Calculated properties

Within r2SCAN+rVV10, Y₈As₃Te₄Se [R3̄m, rhombohedral] is found to have a N(EF) including spin-orbit coupling of 0.33 per eV per atom.
MnIrCuGa [F4̄3m, cubic] was studied in r2SCAN, where its N(EF) including spin-orbit coupling equals 0.32 per eV per atom.
SrPt2InSn [P21/m] was studied in r2SCAN, where its N(EF) including spin-orbit coupling equals 0.41 per eV per atom.
MnAg₃Au₆ [P1̄, triclinic] was studied in r2SCAN, where its N(EF) including spin-orbit coupling equals 0.29 per eV per atom.
WFeIr₆ [P4/mmm, tetragonal] was studied in r2SCAN, where its N(EF) including spin-orbit coupling equals 0.65 per eV per atom and its cohesive energy Ec including the spin-orbit interaction equals 6.58 eV/atom.
Ba₂Pd₂Sn [C2/c, monoclinic] was studied in r2SCAN, where its N(EF) including spin-orbit coupling equals 0.65 per eV per atom.
HfMnAu₄ [P4/mmm, tetragonal] was studied in r2SCAN, where its N(EF) including spin-orbit coupling equals 0.32 per eV per atom.
La₂CuAu₃Ge₄ [P4̄m2, tetragonal] was studied in r2SCAN, where its N(EF) including spin-orbit coupling equals 0.33 per eV per atom.
Co₅Ni₆Ir [Immm, orthorhombic] was studied in r2SCAN, where its N(EF) including spin-orbit coupling equals 0.65 per eV per atom and its cohesive energy Ec including the spin-orbit interaction equals 4.75 eV/atom.
NdCoSb₂ [P4/nmm, tetragonal] was studied in r2SCAN (remark: 4f levels left out), where its N(EF) including spin-orbit coupling equals 0.40 per eV per atom.
Within r2SCAN, Y3SnS2 [P-3m1] is found to have a N(EF) including spin-orbit coupling of 0.60 per eV per atom.
Ta₅V₅Ge₆ [Amm2, orthorhombic] was studied in r2SCAN, where its N(EF) including spin-orbit coupling equals 0.50 per eV per atom.
TaV₈W₃ [P3m1, trigonal] was studied in r2SCAN, where its N(EF) including spin-orbit coupling equals 0.54 per eV per atom and its cohesive energy Ec including the spin-orbit interaction equals 5.68 eV/atom.
Within r2SCAN, Sc₃HfGa₄ [Pmma, orthorhombic] is found to have a N(EF) including spin-orbit coupling of 0.50 per eV per atom.
NiAuBi2 [P-3m1] was studied in r2SCAN, where its N(EF) including spin-orbit coupling equals 0.45 per eV per atom.
Hf₂V₃Ge [P6₃/mmc, hexagonal] was studied in r2SCAN, where its N(EF) including spin-orbit coupling equals 0.50 per eV per atom.
Within r2SCAN, VFeCoSn [F-43m] is found to have a N(EF) including spin-orbit coupling of 0.47 per eV per atom.
WCoRh2 [Amm2] was studied in r2SCAN, where its N(EF) including spin-orbit coupling equals 0.49 per eV per atom and its cohesive energy Ec including the spin-orbit interaction equals 5.83 eV/atom.
Within r2SCAN, ScTa₂B₆ [P6/mmm, hexagonal] is found to have a N(EF) including spin-orbit coupling of 0.20 per eV per atom and a cohesive energy Ec including the spin-orbit interaction of 7.12 eV/atom.
Within r2SCAN, SrPdPtGa2 [P4/nmm] is found to have a N(EF) including spin-orbit coupling of 0.54 per eV per atom.
Within r2SCAN, HfFeSi₂ [Pnma, orthorhombic] is found to have a N(EF) including spin-orbit coupling of 0.19 per eV per atom and a cohesive energy Ec including the spin-orbit interaction of 5.52 eV/atom.
TaW₁₄Mo [Cmmm, orthorhombic] was studied in r2SCAN, where its N(EF) including spin-orbit coupling equals 0.34 per eV per atom.
Within r2SCAN, ScPd₉Sb₂ [P4/mmm, tetragonal] is found to have a N(EF) including spin-orbit coupling of 0.38 per eV per atom.
Within r2SCAN+rVV10, Tl₂In₂Se₃ [C2/m, monoclinic] is found to have a N(EF) including spin-orbit coupling of 0.016 per eV per atom.
SrLa₄Y₃Te₈ [R3̄m, rhombohedral] was studied in r2SCAN+rVV10, where its N(EF) including spin-orbit coupling equals 0.59 per eV per atom.
Y2Re3Al [P63/mmc] was studied in r2SCAN, where its N(EF) including spin-orbit coupling equals 0.60 per eV per atom.
Within r2SCAN+rVV10, Y₆CoBi₂ [Imm2, orthorhombic] is found to have a N(EF) including spin-orbit coupling of 0.46 per eV per atom.
Within r2SCAN, Ca₄PtZn₃ [Pmm2, orthorhombic] is found to have a N(EF) including spin-orbit coupling of 0.67 per eV per atom and a cohesive energy Ec including the spin-orbit interaction of 2.70 eV/atom.
Y₂Pd₄Au₃ [C2/m, monoclinic] was studied in r2SCAN, where its N(EF) including spin-orbit coupling equals 0.35 per eV per atom.
Within r2SCAN, Pd12Pt5Au [C2/m] is found to have a N(EF) including spin-orbit coupling of 1.63 per eV per atom.
Within r2SCAN+rVV10, Y8NTe3S3 [R-3m] is found to have a N(EF) including spin-orbit coupling of 0.36 per eV per atom.
Ni₁₄CuSn [Amm2, orthorhombic] was studied in r2SCAN, where its N(EF) including spin-orbit coupling equals 1.13 per eV per atom.